DFT results

Co1 Ir1 Pt4 (C2/m) by PBEsol => average distance between Co and its 12 nearest neighbours 2.717 Å
Co1 Ni1 Rh8 (P2/m) by PBEsol => average distance between Co and its 12 nearest neighbours 2.602 Å, average distance between Ni and its 12 nearest neighbours 2.604 Å
Co1 Pt3 Ru2 V2 (Fmmm) by r²SCAN => average distance between Co and its 12 nearest neighbours 2.676 Å